Ga replacing C ($\mathrm{Ga_{C}}$) in 4H-SiC (4H polytype, hexagonal (h) C site, neutral, 1 unpaired electron) was studied in DFT-PBEsol (remark: rough, as its electronic state depends on the k-points), where its minimum gallium–silicon separation r$_{min}$ equals 2.16 Å, its distance between Ga and its 2nd closest neighboring Si atom equals 2.17 Å and its gallium–silicon separation for the 3rd to 4th closest neighbouring silicon atoms equals 2.17 Å.